First-principles data

Compound  Space group  System  Method  Remark  Energy of substitution [eV]
MoAl5  P6322  V substituting for Mo, 1 in 6  MS-B86bl  doubtful: it includes the strain energy of another functional's geometry  0.48
Ag$_{2}$Al$_{9}$Ca$_{3}$  C2/m  substitutional Hg on the Al site (HgAl) (8-fold site), 1-in-18 replacement  MS-PBEl  doubtful: it includes the strain energy of another functional's geometry  -0.32
HNa$_{3}$Te  P6$_{3}$/mmc  substitutional P on the Te site (PTe), 1-in-6 replacement  PBEsol  -  2.94
BeP$_{4}$Si$_{2}$Zn  I-4  substitutional Cu on the Zn site (CuZn), 1-in-4 replacement  MACE-MPA-0 (machine-learned potential)  -  0.53
BaO$_{8}$P$_{2}$Si  C2/m  substitutional Ga on the Si site (GaSi), 1-in-4 replacement  r²SCAN+rVV10  doubtful: it includes the strain energy of another functional's geometry  4.74
GeSi  P3m1  substitutional Sb on the Ge site (SbGe) (site 1 of 3), 1-in-12 replacement  PET-OMAD-S (machine-learned potential)  -  0.84
Al$_{5}$W  P6$_{3}$22  substitutional Nb on the Al site (NbAl) (site 3 of 3), 1-in-30 replacement  r²SCAN+SOC  doubtful: it includes the strain energy of another functional's geometry  0.42
stannite-type Cu2HgSnTe4  -  substitutional Si impurity at the Te site (Si(Te)), 1 in 16  PET-OMAD-S (machine-learned potential)  -  1.26
Ag$_{2}$AuSn  I-4m2  substitutional In on the Ag site (InAg) (site 1 of 2), 1-in-16 replacement  HSE06  doubtful  0.70
AsHfPZr  P6$_{3}$mc  substitutional Na on the Zr site (NaZr), 1-in-8 replacement  optB88-vdW  doubtful: it includes the strain energy of another functional's geometry  2.43
NiSiTi  P-62m  substitutional Ge on the Si site (GeSi) (next to 3 Ni and 6 Ti), 1-in-9 replacement  r2SCAN  -  0.44
Bi3Se4  R-3m  Mg substituting for Bi (site 1 of 2), 1 in 12  rVV10  -  -1.90